When SnSi2O6 [C2] is calculated with DFT (r2SCAN), the computed band gap volume deformation potential is -0.87 eV, the dE_g/dP is 27.0 meV per GPa and the computed dE_g^dir/d ln V is -1.26 eV.